1. BaTeO3 (barium tellurite) in No. 160: r2SCAN meta-GGA volumetric mass density 5.61 g cm⁻³, decomposition energy (negative if stable) 108 meV per atom, E_coh 4.56 eV atom⁻¹
2. Cs2 F6 O1 W1 in No. 9, (010) surface: r2SCAN meta-GGA surface energy γ 0.26 J/m²
3. Mg1 S5 in No. 77: HSE06 hybrid DFT volume per atom 44.2 Å^3/atom
4. Be7 Si2 V3 in No. 160: r2SCAN meta-GGA bulk modulus B0 166 GPa